Simulation summary

When In replacing Si near the interface of an amorphous SiO2 layer on amorphous InGaZnO4 (2.1 Å into the amorphous SiO2 from interface 1, at a site bonded to 4 O) is calculated with r2SCAN (remark: one site in one model; a metastable level in HSE06; includes a wider rearrangement of the stack; the same calculation in HSE06 missed its lab check), the transition level above valence band of amorphous InGaZnO4 (0/-1) is 0.50 eV.